{"formula": "initially bare a-InGaZnO4 with 6.0 HF adsorbed per nm²", "case": "removal of one surface atom as GaF3(g), in-plane supercell area: 1.16 nm2", "xc": "r²SCAN+rVV10", "remark": "not checked against measurements; a rebuilt layer, which a real surface needn't reach; an upper bound; one patch of a glass that a learned potential made", "ΔE_rem (minimum over sites found, any ligands supplied by the surface) [eV]": 4.76}
{"formula": "surface-hydroxylated m-HfO2(-111) (2.3 OH_t and 2.3 OH_br per nm²)", "case": "N atom (in C6H17HfN2; bonded to 2 C and Hf) of the adsorbed product of the step O-Hf(NEtMe)3* → O-HfH(NEtMe)2* + MeN=CHMe (earlier: Hf(NEtMe)4 binds at O-H and loses NEtMe as HNEtMe), coverage = 0.76/nm2", "xc": "r²SCAN on r²SCAN+rVV10 geometries", "remark": "the product may have lower forms", "Q_Bader of N (ground state) [e]": -1.32, "q_Bader(N) with the core hole (hole charge included) [e]": -1.21, "change in adsorbate Bader electron population from the ground state to the core-hole state (overestimates electron transfer)": 0.21}
{"formula": "antipolar orthorhombic (Pbca) HfO2 with Ti on 6.25% of the cation sites", "case": "clamped to the polar phase's (001) plane at -1% biaxial strain, in its own lowest orientation, one quasi-random Hf30Ti2O64 cell", "xc": "HSE06 on r²SCAN+rVV10 geometries", "remark": "not checked against measurements", "energy relative to the polar orthorhombic Pca2_1 film [meV per formula unit]": -19.4}
{"formula": "GaN (gallium nitride)", "case": "H diffusing interstitially, path: the lowest for long-range travel within one plane, charge +1", "xc": "DFT-HSE06", "remark": "a rival form or path lies close; not checked against measurements", "migration volume (positive if pressure raises the barrier) [Å^3]": -4.5, "dE_m/dε for in-plane biaxial strain, (001) plane (ε > 0 in tension) [meV/%]": 92, "lowest (signed) strain coefficient of the migration energy among orientations, under uniaxial tension along [100] [meV/%]": -5, "largest (most positive) strain coefficient of the migration energy among orientations, under uniaxial tension along [100] [meV/%]": 104}
{"formula": "oxygen vacancy (V_O) in amorphous indium gallium zinc oxide with In:Ga:Zn = 1:3:2", "case": "averaged over 3 O sites, each coordinated by 1 In, 1 Ga and 2 Zn", "xc": "DFT-HSE06", "remark": "a learned potential made the glass; not checked against measurements; the RPA puts such levels lower in energy", "(+2/0) thermodynamic transition level below the conduction band edge [eV]": 0.35, "Ec − E(+2/0), both charge states taken after any downhill hop [eV]": 0.25, "+2/0 charge transition level below the conduction-band edge, without any site change between charge states [eV]": 0.35}
{"formula": "GaAl7N8", "sg": "Cm", "case": "Bi on Ga's site, an ordered alloy", "xc": "DD-RSH-CAM", "highest stable charge state [e]": 2, "minimum stable charge q_min [e]": -2}
{"formula": "bare Mo(110) surface", "case": "reaction [C5H14NSi]* + InMe3 → Me* + [C5H14NSi]InMe2* (InMe3 = trimethylindium) at a full inhibitor layer of (dimethylamino)trimethylsilane (bound by SiMe3(NMe2) → SiC5H14N* + ½ H2; 2.0 per nm²), 1.54 nm² supercell, gas pressure 10 Pa", "xc": "transition-state theory on rev-vdW-DF2//r²SCAN+rVV10", "remark": "not checked against measurements; from a constrained structure, not a true saddle; with estimated vibrations", "log10(k/s⁻¹) from the adsorbed state at 250 °C": 4.3}
{"formula": "the reaction Al(CH3)3* → Al(CH3)2* + CH3* on Al/Sc-terminated Al3Sc(111) precovered with 10.3 Sc per nm²", "case": "1.16 nm² cell", "xc": "harmonic transition-state theory on r²SCAN+rVV10//rev-vdW-DF2", "remark": "the same calculation in rev-vdW-DF2 missed its lab check on clean surfaces' barriers; the barrier may be too high, as the path starts above the reactants' lowest state; may be too fast, as any rise to the separated fragments isn't counted", "log10 of the reactive sticking coefficient at 300 °C": 0.0}
{"formula": "bare Ru(0001) surface", "case": "reaction Ru(acac)2(CO)2 → Ru(acac)2(CO)* + CO* (Ru(acac)2(CO)2 = bis(acetylacetonato)dicarbonylruthenium) at a full inhibitor layer of aniline (bound by aniline → C6H6N* + ½ H2; 1.9 per nm²), 1.57 nm² supercell, gas pressure 10 Pa", "xc": "transition-state theory on optB88-vdW//r²SCAN+rVV10", "remark": "not checked against measurements; the product can fall back, so it assumes a further step that takes 1 s; with estimated vibrations", "lg(r_net / s⁻¹) per site, competing pathways excluded, T = 150 °C": 0.8, "lg(r_net / s⁻¹) per site, competing pathways excluded, T = 250 °C": 0.8, "lg(r_net / s⁻¹) per site, competing pathways excluded, T = 350 °C": 0.8}
{"formula": "inverse perovskite La3InN", "case": "structure optimized with r2SCAN", "xc": "PBEsol + Boltzmann transport with a constant mean free path", "remark": "not checked against measurements; without dispersion, so weakly bound layers or chains may lie too far apart", "orbital MR (B ⊥ I, Bλ = 100 T nm, three-axis average) [%]": 1.3, "orbital MR (B ⊥ I, Bλ = 1000 T nm, three-axis average) [%]": 29, "orbital Δρ/ρ (B ∥ I, three-axis average, Bℓ = 100 T nm) [%]": 0.46, "orbital Δρ/ρ (B ∥ I, three-axis average, Bℓ = 1000 T nm) [%]": 6.0}
{"formula": "α-quartz SiO2", "sg": "P3221", "case": "vacancy of Si, net spin 1 μB at charge -1 and 0 μB at charge -2, in a metastable form at charge -1", "xc": "DFT-r2SCAN", "remark": "one charge is never the lowest (negative U); such values missed their lab check", "free-to-bound emission linewidth at 0 K (electron capture in charge state -1) [eV]": 0.67, "PL band width W(0 K) for hole capture by the -2 state [eV]": 0.55}
{"formula": "Ge4Se3S", "sg": "P-1", "case": "interstitial Cu, an ordered alloy, in the growth that favours it most, with chemical potentials relative to the elements of -0.37 eV for Cu", "xc": "r²SCAN+rVV10 with HSE06 band edges", "remark": "a lower state may be missing; not checked against measurements", "formation energy in the +1 charge state with the Fermi level at the valence band maximum [eV]": 0.45, "ΔHf (EF = E_VBM + Eg/2) [eV]": 1.18}
{"formula": "bare Cu(111)", "case": "surface Cu atom (bonded to H and 9 Cu, and to Si of the adsorbate; 0.1 Å above the adsorbate-free surface's top heavy atom; one of 4 alike) beside intact adsorbed trisilylamine, coverage 1.14 per nm²", "xc": "RPBE ΔSCF on r²SCAN+rVV10 geometries", "remark": "its lab check passed, but had no case like this", "BE(Cu 2p3/2) relative to the Fermi edge with single-line experimental calibration [eV]": 933.31, "XPS chemical shift of Cu 2p3/2 from the substrate component [eV]": 0.50}
{"formula": "F-43m InAs host with sulfur incorporated at 3.12% of the arsenic lattice positions (5.6×10²⁰ cm⁻³)", "case": "neutral dopants in a periodic supercell, lattice constants fixed at the undoped r2SCAN+rVV10 values, without SOC", "xc": "HSE06 on r²SCAN geometries", "remark": "this method missed its lab check", "calculated electron-induced band gap change in the pristine host (jellium model, equal carrier density) [eV]": -0.036}
{"formula": "gas-phase dissociative electron attachment e⁻ + Ni(OMe) → Ni⁻ + OCH3", "xc": "ωB97M-V//ωB97X-D3(BJ)", "remark": "not checked against measurements", "thermochemical reaction threshold ΔE(0 K) [eV]": 1.72}
{"formula": "SiGe (F-43m) with B on 1.56% of the Si sites (3.7×10²⁰ cm⁻³)", "case": "ordered alloy, periodic array of neutral dopants, at the undoped r2SCAN lattice, no spin-orbit coupling", "xc": "LAK on r²SCAN geometries", "remark": "not checked against measurements", "L-valley energy relative to the conduction band minimum in the undoped host [eV]": 0.451, "doping shift ΔEL − ΔEc of the CB valley at L relative to the band edge [eV]": -0.016}
{"formula": "asymmetric 50.1° grain boundary (2 -3 0)/(-2 8 -7) (Σ39) in CsCl-type IrAl", "xc": "r²SCAN + Landauer transport", "remark": "this method missed its lab check on pure metals' clean boundaries; may not be converged", "area-normalized resistance [fΩ m²]": 8.74, "mean electron reflection probability for incidence from the (2 -3 0) grain [%]": 73.1, "mean electron reflection probability for incidence from the (-2 8 -7) grain [%]": 73.2, "ballistic Landauer conductance per unit area [×10¹⁵ S/m²]": 0.08372}
{"formula": "reaction Ti(CH3)2Cp2* → Ti(cyclo[CCHCHCHCH])(CH3)2(Cp)* + H* on Si-terminated C54-TiSi2(111)", "xc": "optB88-vdW//rev-vdW-DF2", "remark": "this method puts whole depositions too far uphill", "reaction energy E_rxn, non-interacting separate adsorbates [eV]": -0.21}
{"formula": "single gas-phase pair of neutral Tc and Cs atoms", "case": "lowest state found, referenced to the free atoms", "xc": "scalar-relativistic ωB97M-V", "remark": "not checked against measurements", "energy relative to the separated atoms at R = 2.4 Å [eV]": 0.247, "energy relative to the separated atoms at R = 2.6 Å [eV]": -0.230}
{"formula": "a-InGaZnO (In:Ga:Zn = 5:1:3)", "case": "O atom (neighbours Ga at 1.84 Å (which has 4 O), Zn at 1.94 Å (4 O), In at 2.08 Å (5 O); 3.46 Å from the defect) at an O vacancy (charge +2; the missing O was bonded to 3 In and 1 Zn; nearest metals Zn at 2.1 Å, In at 2.5 Å, In at 2.8 Å, In at 2.9 Å and Zn at 3.2 Å)", "xc": "LAK with a full core hole on r²SCAN geometries", "remark": "such values missed their lab check; a learned potential made the glass; includes a lasting rearrangement of the glass", "change in oxygen K-edge X-ray absorption onset energy from that of the same atom without the defect [eV]": -0.35, "O K-edge absorption centroid shift relative to the same atom without the defect [eV]": 0.19}
{"formula": "rs-AlN with 50 cation% Ga", "case": "unstressed, disorder represented by a single Al24Ga24N48 quasirandom cell", "xc": "r²SCAN+rVV10", "cell length a [Å]": 4.127}
{"formula": "benzaldehyde adsorbed on Si(100)-(2×1), with one Cl on each dimer atom", "case": "coverage 0.85 per nm², reacted: its O on 1 Si, 1 of its C on 1 Si, inserted into a surface bond, and in the surface 1 Si-Si bond opened", "xc": "ωB97M-V//r²SCAN+rVV10", "remark": "not checked against measurements; other products may be lower", "reactive adsorption energy relative to the gas-phase molecule (negative = exothermic) [eV]": -1.25}
{"formula": "dissociative attachment of a free electron to an isolated CaF molecule producing Ca and F⁻", "xc": "CCSD(T)//ωB97X-D3(BJ)", "remark": "not checked against measurements", "thermochemical reaction threshold ΔE(0 K) [eV]": 2.10}
{"formula": "amorphous Si3N4, surface groups: 4.3 NH2/nm² + 4.3 NH/nm²", "case": "reaction N-H* + Ta(NtBu)(NMe2)3 → N-Ta(NHtBu)(NMe2)3* (Ta(NtBu)(NMe2)3 = (tert-butylimido)tris(dimethylamido)tantalum), 1.16 nm² periodic slab model", "xc": "r²SCAN+rVV10", "remark": "not checked against measurements; its edge-sharing tetrahedra may be unusually reactive; one patch of a glass that a learned potential made; the slab has a lower form", "E(adsorbed products) − E(separated reactants) [eV]": -1.40}